Formula  Space group  Case  Functional  Mean in-plane tensile surface stress [N/m]
orthorhombic RuTiO4(010) surface  Cmmm  outermost layer O, subsurface TiRuO2  DFT (r2SCAN)  2.2
Mg8Pd2Zn  C2/m  (010) surface, ending in Mg8Pd2Zn over Mg8Pd2Zn  DFT (r2SCAN)  0.2
triclinic Fe7P6O24(001) surface  P-1  outermost layer O, subsurface FeO  r²SCAN+U  1.1
Ca3Ge2P4  P21/c  (10-1) surface, ending in Ge over GeP  DFT (r2SCAN)  0.6
orthorhombic Ti2HfN(100) surface  Cmmm  outermost layer Ti2HfN, subsurface Ti2HfN  DFT (r2SCAN)  2.6
trigonal InGeTe3(10-11) surface  P-31m  outermost layer Te, subsurface In  r²SCAN+rVV10  0.3
monoclinic SnF2(110) surface  -  outermost layer Sn, subsurface F and SnF3  DFT (r2SCAN)  0.1
skutterudite RhP3(100) surface  -  outermost layer half a plane of P, subsurface P and Rh  DFT (r2SCAN)  0.9
tetragonal MnCu3S4(001) surface  I-42m  outermost layer half a plane of Cu, subsurface 2 S  DFT (r2SCAN)  -0.5
tetragonal ordered InSb0.5P0.5(001) surface  I-42d  outermost layer half a plane of In, subsurface SbP  r²SCAN+rVV10  0.4
TmPtSi  Pnma  (001) surface, ending in PtSi over Tm  DFT (r2SCAN)  2.0
TbB6  Pm-3m  (110) surface, ending in half a plane of TbB2 over 2 B  DFT (r2SCAN)  1.7